Task: estimate the transition-state theory on r2SCAN+rVV10 result for the reaction [C6H5N]H* + AlH3(NMe3) → [C6H5N]AlH2(NMe3)* + H2 (AlH3(NMe3) = trihydrido(trimethylamine)aluminium) at a full inhibitor layer of aniline (bound by aniline → C6H6N* + ½ H2; 4.5 per nm²) on clean TiN(100) (A = 1.78 nm², P = 10 Pa) (remark: not checked against measurements; with estimated vibrations).
Answer: base-10 logarithm of the reverse rate coefficient in s⁻¹ at 250 °C 4.4 and log10 of the reaction probability at 250 °C -21.3

Task: estimate the transition-state theory on HSE06-D3(BJ)//r2SCAN+rVV10 result for the reaction O-H* + Ru(tmm)(CO)3 → O-Ru(CO)3(tmm·H)* (Ru(tmm)(CO)3 = tricarbonyl(trimethylenemethane)ruthenium) at a full inhibitor layer of butanethiol (bound by BuSH + OH* → C4H9S* + H2O; 5.7 per nm²), less one molecule per cell, on wz-CoO(0001) with 5.7 bridging OH nm⁻², as a model of the native oxide on cobalt (A = 1.40 nm², P = 10 Pa) (remark: not checked against measurements; a higher saddle may lie on the way; from a constrained structure, not a true saddle; other bonds change too; with estimated vibrations).
Answer: base-10 logarithm of the reverse rate coefficient in s⁻¹ at 250 °C -4.5

Task: estimate the transition-state theory on rev-vdW-DF2//r2SCAN+rVV10 result for the reaction Ru(EtCp)2 → C14H17Ru* + H* (by C-H scission; Ru(EtCp)2 = bis(ethylcyclopentadienyl)ruthenium) at a full inhibitor layer of benzoic acid (bound by PhCOOH → C7H5O2* + ½ H2; 1.9 per nm²), less one molecule per cell, on clean ruthenium (0001) surface (A = 1.57 nm², P = 10 Pa) (remark: not checked against measurements; an unconfirmed saddle; no path to this product was searched; the inhibitors move aside, over an unknown barrier; with estimated vibrations).
Answer: base-10 logarithm of the reverse rate coefficient in s⁻¹ at 250 °C -4.5

Q: What does transition-state theory on optB88-vdW//r2SCAN+rVV10 give for the reaction Ru(EtCp)2 → C14H17Ru* + H* (by C-H scission; Ru(EtCp)2 = bis(ethylcyclopentadienyl)ruthenium) at a full inhibitor layer of acetic acid (bound by AcOH + OH* → C2H3O2* + H2O; 4.1 per nm²) on Mo native oxide, modeled as a-MoO3 with 4.1 OH/nm² (A = 1.46 nm², P = 10 Pa) (remark: not checked against measurements; a structure isn't fully relaxed; one patch of a glass that a learned potential made; other bonds change too; the reference layer relaxed to a lower form; with estimated vibrations)?
A: The base-10 logarithm of the reverse rate coefficient in s⁻¹ at 250 °C is 9.9.